Computed values

| Compound | Symmetry | Case | Theory | Energy relative to the unstrained structure [meV/atom] | Applied uniaxial stress (σ > 0 for tension) [GPa] |
|---|---|---|---|---|---|
| HfNbP₂ | P6̄m2, no. 187 | +1.5% uniaxial strain along [1-100], other dimensions held | MACE-MPA-0 (machine-learned potential) | 1.840 | 2.329 |